First-principles data

1. Gd$_{2}$In in #194: r2SCAN maximum on-site magnetic moment 7.53 μ_B, saturation magnetization 2.06 T, unsigned degree of spin polarisation at E$_{F}$ 39 %, energy of the lowest non-ferromagnetic order relative to the ferromagnetic state 5 meV per magnetic atom
2. SrPtSc2S6 in P-1: r2SCAN+rVV10 theoretical E$_{g}$ (direct) 1.70 eV
3. EuRh$_{2}$Be$_{2}$ in #139: PBE atomic volume 15.5 Å^3/atom
4. Rb$_{2}$Os$_{3}$O$_{13}$ in #5: r2SCAN magnetic moment per atom 0.00 μ_B/atom
5. Na$_{2}$Cu$_{2}$ZrS$_{4}$ in #12: r2SCAN+rVV10 theoretical E$_{g}$ (direct) 0.06 eV
6. IrTe$_{6}$I$_{3}$ in #167: r2SCAN+rVV10 formation energy per atom -0.21 eV per atom
7. TiReP in Ima2: r2SCAN volumetric mass density 10.57 g/cc, formation energy ΔE$_{cp}$ relative to the most competing phases -38 meV atom⁻¹, cohesive energy 6.12 eV per atom, DOS(E$_{F}$) 0.39 per eV per atom
8. Sc$_{2}$Mn$_{3}$Rh in #194: r2SCAN maximum on-site magnetic moment 3.51 μ_B, saturation magnetization 0.29 T, unsigned degree of spin polarisation at E$_{F}$ 20 %, energy of the lowest non-ferromagnetic order relative to the ferromagnetic state -163.7 meV per magnetic atom
9. Na$_{2}$B$_{2}$TeO$_{7}$ in #15: r2SCAN atomic volume 9.5 Å^3/atom
10. RbBaGdH$_{6}$ in #147: r2SCAN volumetric mass density 3.98 g/cc, formation energy ΔE$_{cp}$ relative to the most competing phases 154 meV atom⁻¹, cohesive energy 2.73 eV per atom
11. RaThBr$_{6}$ in #67: HSE06 theoretical E$_{g}$ 4.26 eV
12. RbAlTe$_{2}$O$_{8}$ in #12: r2SCAN magnetic moment per atom 0.00 μ_B/atom
13. dipotassium manganate in #12, bands: r2scan, kelvin: 600: r2SCAN+DMFT on the frontier bands at 600 K, paramagnetic E$_{g}$ from paramagnetic frontier-band DMFT 4.3 eV, long-time local moment m$_{z}$ (frontier-band DMFT, PM phase) 1 μ_B
14. KNaAlF5 in No. 123: r2SCAN+rVV10 atomic volume 14.3 Å^3/atom
15. lithium metagallate in #141: r2SCAN bulk elastic modulus 147 GPa
16. CaSn$_{2}$ in #164: r2SCAN formation energy per atom -0.49 eV per atom